formula  system  theory  remark  Bader charge on Ti at the site of attack [e]  Bader effective charge of the departing O atom [e]  Bader charge of the nitrogen from the molecule [e]  partial charge (Bader) on the transferred H [e]
amorphous phase of SrTiO3  reaction Ti-O + NH3 → Ti-NH2 + H-O of one molecule with one Ti-O bond, at one 1.92 Å bond picked as typical, with the attacked Ti bonded to 5 O, and the leaving O to 3 Ti and 2 Sr at angles of 84°, 92°, 102° and 114° to the bond, in the product  r2SCAN+rVV10  a learned potential made the glass; other bonds change too; the attacked bond doesn't fully break  2.27  -1.34  -1.48  0.65